Computed values

VTiNb2O8 (space group Cm) by rev-vdW-DF2 -> density of states within about 0.4 eV of the Fermi energy 0.415 states/eV per atom, spin polarization near E_F 49.94 %, maximum site-projected spin moment 1.686 μ_B
BAlN2, (11-20) thin film, thickness: approx. 9 Å, indexing: ordered cell, substitution: Sb for outermost Al by PBE0@PBE -> calculated smallest valence-to-conduction band gap at the same k-point 5.116 eV
Nb2O5 (niobium(V) oxide) (space group Cmmm) by DFT-r2SCAN -> formation energy -2.86 eV per atom; vs experimental value: Nb2O5 (phase not stated): formation enthalpy -463.2 kcal/mol (298 K)
NiFeYSi2 (space group I-4m2) by DFT-PBEsol -> lowest zone-center optical phonon frequency (negative if imaginary) 174.0 cm⁻¹
TiSiC2(11-20) surface (space group R3m), 4.8 Å thick by DFT (LDA) (remark: doubtful: it includes the strain energy of another functional's geometry) -> surface energy σ 2.54 J m-2
MoSeTe (space group Pm) by PBE+D3(BJ) -> lattice parameter a 6.077 Å, b-axis lattice constant 3.351 Å, unit-cell edge length c 13.15 Å, density 7.517 g cm⁻³, mean distance to the closest neighbouring atom 2.617 Å, cell angle beta (conventional cell) 93.60 degrees
L11 CuPt(10-10) surface, 3.9 Å thick by DFT-PBE -> mean distance to the closest neighbouring atom 2.571 Å, slab thickness between the outermost nuclei 2.416 Å, minimum distance between any two atoms 2.550 Å
PtAl (space group P4/mmm), (110) surface, 9.1 Å film by DFT-PBE -> surface energy σ 0.83 J m-2